Calculated properties

At the hybrid DFT (HSE06) level, Pb<sub>4</sub>SnSeTe<sub>4</sub> (#12) (+2% strain applied along the [001] axis) shows a calculated direct band gap of 0.835 eV, an energy relative to the unstrained structure of 1.774 meV per atom and a uniaxial stress σ (positive in tension) of 0.881 GPa.

At the PET-OMat-S+D3(BJ) (machine-learned potential) level, 3R-MoSSe (R3m) (at 2 GPa) shows a lowest zone-center optical phonon frequency (negative if imaginary) of 206.7 1/cm.

At the AM05 level, Zr2VZn (P4/mmm) shows a calculated bandgap of 0.00 eV.

At the LC-ωPBE level, tetragonal HfSrO<sub>3</sub> (#140) (+0.75% (110) biaxial strain) shows a calculated bandgap of 11.17 eV. Measurements on unstrained HfSrO3 (cubic perovskite, Pm-3m) find a band gap of 6.1 eV.

According to r2SCAN+SOC, TiHf<sub>5</sub>S<sub>6</sub> (#189) has a volume of 16.8 Å^3/atom.

According to HSEsol, Al2BAs3 (P3m1) (+1% uniaxial strain along [0001], other dimensions held) has a calculated direct band gap of 1.165 eV.

According to HISS, MoZrN (#31) has an electronic DOS in a window of about ±0.2 eV centered on the Fermi energy of 0.429 states/eV per atom.

According to r2SCAN+SOC, In₄AlGaAs₄Sb₂ (P1) (remark: doubtful: it includes the strain energy of another functional's geometry) has an E<sub>f</sub> of -0.35 eV per atom.

At the evGW0@PBEsol level, Al<sub>3</sub>InN<sub>4</sub> (#156) (same cell size and shape as GaAl<sub>3</sub>N<sub>4</sub>) shows a calculated direct band gap of 3.171 eV.

At the DFT (r2SCAN) level, HfSi2C3 (Pmm2) shows an electron effective mass of 0.37 m₀.

At the MS-B86bl level, Zn<sub>2</sub>LaP<sub>2</sub> (#139) shows an electronic DOS in a window of about ±0.2 eV centered on the Fermi energy of 0.280 states/eV per atom.

At the DFT (LDA) level, Hg3GeO4 (P1) (remark: without LO-TO splitting) shows a highest phonon wavenumber at q = 0 (without LO–TO splitting) of 774 1/cm.

At the DFT-PBEsol level, CaPb<sub>4</sub>Te<sub>5</sub> (#139) shows a directional harmonic mean hole mass ⟨1/m<sub>h</sub>*⟩⁻¹ of 0.145 m₀, a Voigt–Reuss–Hill shear modulus of 25.75 GPa, a polycrystalline Young's modulus (Hill) of 64.63 GPa, a C<sub>11</sub> of 78.13 GPa and a C<sub>12</sub> of 47.34 GPa.

According to DFT (LDA), O (P42/mnm) has a lowest zone-center optical phonon frequency (negative if imaginary) of 61.23 1/cm.

At the SevenNet-0+D3(BJ) (machine-learned potential) level, MgCaRb<sub>2</sub>F<sub>6</sub> (#225) (at 1.5 gigapascals) (remark: without LO-TO splitting) shows a highest phonon wavenumber at q = 0 (without LO–TO splitting) of 483 1/cm.

At the PET-MAD-S 1.6 (machine-learned potential) level, GeSi5C5Sn (P3m1) (at 5 GPa) shows a volume of 12.3 Å^3/atom.